[DFT-r2SCAN] PbCd4S5 in I4/mmm, tetragonal: ΔE_f = -0.67 eV atom⁻¹
[MACE-MPA-0 (machine-learned potential)] Pd5Ag2As in I4/mmm, tetragonal, (110) plane strained biaxially by -2.25%, remaining dimensions unchanged (remark: doubtful: it relaxed to a cell whose proportions differ from the given one's by over 8%): strain energy per atom = 15.45 meV per atom, mean in-plane normal stress in the tension-positive convention = -7.378 GPa
[DFT-HSE06] Lu3CuGeS7 in P6_3, hexagonal, pressurized to 5 GPa: dilatation ΔV/V = -6.912 %
[DFT-r2SCAN] NbMnGa in P63/mmc (remark: doubtful): electron spin polarization in an energy window around E_F = 7.69 %, polycrystalline shear modulus in the Voigt-Reuss-Hill approximation = 77.44 GPa, VRH-averaged elastic modulus E = 194.5 GPa, elastic stiffness constant C11 = 263.6 GPa, elastic stiffness constant C12 = 89.93 GPa, elastic stiffness constant C13 = 66.08 GPa
[MACE-MPA-0 (machine-learned potential)] RhSn2 in I4/mcm, tetragonal, +2% biaxial strain parallel to (110): strain energy per atom = 9.729 meV per atom, mean in-plane normal stress in the tension-positive convention = 3.683 GPa
[MS-PBEl] Ba3IrO5 in Immm, orthorhombic (remark: doubtful: it includes the strain energy of another functional's geometry): ΔE_f = -1.98 eV atom⁻¹
[PET-OMat-S (machine-learned potential)] MnPtNiGa in F-43m, cubic: cell volume per atom = 13.7 Å^3/atom
[PBEsol+D3(BJ)] C6H9N3S2 in P2_1, monoclinic, pressurized to 1 GPa: hole effective mass (harmonic mean over directions) = 6.979 m₀
[DFT-PBEsol] K2TiN2 in P-3m1: ΔE_f = -0.48 eV atom⁻¹
[r²SCAN0] LiAg2VS3Se in Cm, monoclinic: computed direct band gap = 2.483 eV
[DFT-PBEsol] La4Pd3Rh in P-1, triclinic, (001) plane strained biaxially by +2%, remaining dimensions unchanged: computed electronic band gap = 0.00 eV
[DFT-r2SCAN] BaSrAu2S2F2 in P4mm: computed direct band gap = 0.741 eV